DFT results

Calculations on NiCrF₅ (Immm) with r²SCAN+U yield a calculated band gap of 3.3 eV.